Calculated properties

DFT (PBEsol) gives the band of the Sb-H stretch of SbH2 bonded to Ge (2 modes per cell) at the reacting site after the step SbH3(g) → SbH2* + H* (at the two atoms of one dimer (bare Ge and bare Ge)) on Si(001)-(2×1):H surface (termination intact outside the sites involved) (2.4 nm² cell) (remark: the product may have lower forms) a mean length of the bonds involved in the stretch of 1.733 Å.